At the scalar-relativistic r2SCAN level, an isolated pair of neutral B and Os atoms (lowest electronic state found, the interaction energy over the bare nuclei's repulsion) (remark: not checked against measurements) shows a V(r)/[Z₁Z₂e²/(4πε₀r)] at a separation of 0.5 Å of 0.0538 and a V(r)/[Z₁Z₂e²/(4πε₀r)] at a separation of 0.6 Å of 0.0360. At the scalar-relativistic r2SCAN level, the Na–P pair (neutral atoms, isolated) (lowest-lying state found, rV(r)/(Z_1Z_2) in atomic units) (remark: not checked against measurements) shows a V(r)/[Z₁Z₂e²/(4πε₀r)] at a separation of 1.4 Å of 0.00604, a V(r)/[Z₁Z₂e²/(4πε₀r)] at a separation of 1.5 Å of 0.00480, a V(r)/[Z₁Z₂e²/(4πε₀r)] at a separation of 1.6 Å of 0.00370, a V(r)/[Z₁Z₂e²/(4πε₀r)] at a separation of 1.8 Å of 0.00171, a V(r)/[Z₁Z₂e²/(4πε₀r)] at a separation of 2 Å of 0.000416 and a V(r)/[Z₁Z₂e²/(4πε₀r)] at a separation of 2.2 Å of -0.000614. According to scalar-relativistic r2SCAN, the Rh–W pair (neutral atoms, isolated) (lowest-lying state found, rV(r)/(Z_1Z_2) in atomic units) (remark: not checked against measurements) has a V(r)/[Z₁Z₂e²/(4πε₀r)] at a separation of 0.4 Å of 0.0628, a V(r)/[Z₁Z₂e²/(4πε₀r)] at a separation of 0.45 Å of 0.0490, a V(r)/[Z₁Z₂e²/(4πε₀r)] at a separation of 0.5 Å of 0.0383, a V(r)/[Z₁Z₂e²/(4πε₀r)] at a separation of 0.6 Å of 0.0246, a V(r)/[Z₁Z₂e²/(4πε₀r)] at a separation of 0.7 Å of 0.0164 and a V(r)/[Z₁Z₂e²/(4πε₀r)] at a separation of 0.8 Å of 0.0108. According to scalar-relativistic r2SCAN, an isolated pair of neutral Be and K atoms (lowest electronic state found, the interaction energy over the bare nuclei's repulsion) (remark: not checked against measurements) has a V(r)/[Z₁Z₂e²/(4πε₀r)] at a separation of 1.3 Å of 0.0120, a V(r)/[Z₁Z₂e²/(4πε₀r)] at a separation of 1.4 Å of 0.00960, a V(r)/[Z₁Z₂e²/(4πε₀r)] at a separation of 1.5 Å of 0.00796, a V(r)/[Z₁Z₂e²/(4πε₀r)] at a separation of 1.6 Å of 0.00682, a V(r)/[Z₁Z₂e²/(4πε₀r)] at a separation of 1.8 Å of 0.00505 and a V(r)/[Z₁Z₂e²/(4πε₀r)] at a separation of 2 Å of 0.00345. At the scalar-relativistic r2SCAN level, the Mg–Zr pair (neutral atoms, isolated) (lowest-lying state found, rV(r)/(Z_1Z_2) in atomic units) (remark: not checked against measurements) shows a V(r)/[Z₁Z₂e²/(4πε₀r)] at a separation of 0.5 Å of 0.0714, a V(r)/[Z₁Z₂e²/(4πε₀r)] at a separation of 0.6 Å of 0.0478, a V(r)/[Z₁Z₂e²/(4πε₀r)] at a separation of 0.7 Å of 0.0330 and a V(r)/[Z₁Z₂e²/(4πε₀r)] at a separation of 0.8 Å of 0.0241. At the scalar-relativistic r2SCAN level, the Al–Mn pair (neutral atoms, isolated) (lowest-lying state found, rV(r)/(Z_1Z_2) in atomic units) (remark: not checked against measurements) shows a V(r)/[Z₁Z₂e²/(4πε₀r)] at a separation of 1.6 Å of 0.00136, a V(r)/[Z₁Z₂e²/(4πε₀r)] at a separation of 1.8 Å of 0.000407, a V(r)/[Z₁Z₂e²/(4πε₀r)] at a separation of 2 Å of -0.000109 and a V(r)/[Z₁Z₂e²/(4πε₀r)] at a separation of 2.2 Å of -0.000339. According to scalar-relativistic r2SCAN, an isolated pair of neutral Al and Rh atoms (lowest electronic state found, the interaction energy over the bare nuclei's repulsion) (remark: not checked against measurements) has a V(r)/[Z₁Z₂e²/(4πε₀r)] at a separation of 0.2 Å of 0.252, a V(r)/[Z₁Z₂e²/(4πε₀r)] at a separation of 0.25 Å of 0.193, a V(r)/[Z₁Z₂e²/(4πε₀r)] at a separation of 0.3 Å of 0.152, a V(r)/[Z₁Z₂e²/(4πε₀r)] at a separation of 0.35 Å of 0.123, a V(r)/[Z₁Z₂e²/(4πε₀r)] at a separation of 0.4 Å of 0.101 and a V(r)/[Z₁Z₂e²/(4πε₀r)] at a separation of 0.45 Å of 0.0814. According to scalar-relativistic r2SCAN, the Ir–Bi pair (neutral atoms, isolated) (lowest-lying state found, rV(r)/(Z_1Z_2) in atomic units) (remark: not checked against measurements) has a V(r)/[Z₁Z₂e²/(4πε₀r)] at a separation of 1 Å of 0.00420 and a V(r)/[Z₁Z₂e²/(4πε₀r)] at a separation of 1.1 Å of 0.00296. At the scalar-relativistic r2SCAN level, the La–Au pair (neutral atoms, isolated) (lowest-lying state found, rV(r)/(Z_1Z_2) in atomic units) (remark: not checked against measurements; r2SCAN's free La atom has a configuration that isn't the lowest in CCSD(T)) shows a V(r)/[Z₁Z₂e²/(4πε₀r)] at a separation of 1.2 Å of 0.00247, a V(r)/[Z₁Z₂e²/(4πε₀r)] at a separation of 1.3 Å of 0.00169, a V(r)/[Z₁Z₂e²/(4πε₀r)] at a separation of 1.4 Å of 0.00115, a V(r)/[Z₁Z₂e²/(4πε₀r)] at a separation of 1.5 Å of 0.000777, a V(r)/[Z₁Z₂e²/(4πε₀r)] at a separation of 1.6 Å of 0.000511 and a V(r)/[Z₁Z₂e²/(4πε₀r)] at a separation of 1.8 Å of 0.000191. At the scalar-relativistic r2SCAN level, the Sn–Xe pair (neutral atoms, isolated) (lowest-lying state found, rV(r)/(Z_1Z_2) in atomic units) (remark: not checked against measurements) shows a V(r)/[Z₁Z₂e²/(4πε₀r)] at a separation of 0.35 Å of 0.0878, a V(r)/[Z₁Z₂e²/(4πε₀r)] at a separation of 0.4 Å of 0.0703, a V(r)/[Z₁Z₂e²/(4πε₀r)] at a separation of 0.45 Å of 0.0572, a V(r)/[Z₁Z₂e²/(4πε₀r)] at a separation of 0.5 Å of 0.0470, a V(r)/[Z₁Z₂e²/(4πε₀r)] at a separation of 0.6 Å of 0.0317 and a V(r)/[Z₁Z₂e²/(4πε₀r)] at a separation of 0.7 Å of 0.0219. At the scalar-relativistic r2SCAN level, the He–Zr pair (neutral atoms, isolated) (lowest-lying state found, rV(r)/(Z_1Z_2) in atomic units) (remark: not checked against measurements) shows a V(r)/[Z₁Z₂e²/(4πε₀r)] at a separation of 0.07 Å of 0.580, a V(r)/[Z₁Z₂e²/(4πε₀r)] at a separation of 0.1 Å of 0.484, a V(r)/[Z₁Z₂e²/(4πε₀r)] at a separation of 0.125 Å of 0.420, a V(r)/[Z₁Z₂e²/(4πε₀r)] at a separation of 0.15 Å of 0.365, a V(r)/[Z₁Z₂e²/(4πε₀r)] at a separation of 0.2 Å of 0.282 and a V(r)/[Z₁Z₂e²/(4πε₀r)] at a separation of 0.25 Å of 0.227. According to scalar-relativistic r2SCAN, an isolated pair of neutral F and Br atoms (lowest electronic state found, the interaction energy over the bare nuclei's repulsion) (remark: not checked against measurements) has a V(r)/[Z₁Z₂e²/(4πε₀r)] at a separation of 0.15 Å of 0.346, a V(r)/[Z₁Z₂e²/(4πε₀r)] at a separation of 0.2 Å of 0.267, a V(r)/[Z₁Z₂e²/(4πε₀r)] at a separation of 0.25 Å of 0.214, a V(r)/[Z₁Z₂e²/(4πε₀r)] at a separation of 0.3 Å of 0.169, a V(r)/[Z₁Z₂e²/(4πε₀r)] at a separation of 0.35 Å of 0.134 and a V(r)/[Z₁Z₂e²/(4πε₀r)] at a separation of 0.4 Å of 0.107.